DFT results

formula & case & theory & remark & through-thickness electric field in the film (positive along P, negative against it) [MV/cm] \\
\hline
a shorted capacitor of polar (Pca21) HfO2 (001) between Mo(110) electrodes & 8 cation planes thick, bcc Mo strained to fit the film, abrupt single-domain model, polarization counted from cubic fluorite, with 1/2 N added for each outermost cation at its top interface, polarized toward the top interface & RPBE on r2SCAN+rVV10 geometries & not checked against measurements & -0.2 \\
wurtzite Al$_{0.67}$Sc$_{0.33}$N(0001) grown on W(110) and capped with Al(111), under short-circuit conditions & 8 cation planes thick, ordered alloy with zigzag chains of the rarer cation, bcc W and fcc Al strained to fit the film, abrupt single-domain model, polarized toward the top interface & TASK on r2SCAN+rVV10 geometries & not checked against measurements & 1.6 \\